DFT results

We ran revPBE+D3 on a sheet of Sb2Te3 (R-3m) (2 layers) and found that its electron affinity is 4.22 eV.

We ran PBE on the (100) facet of Li3 P1 S4 (I-42m) (11.2 Å thin film) and found that its electron affinity is 3.64 eV.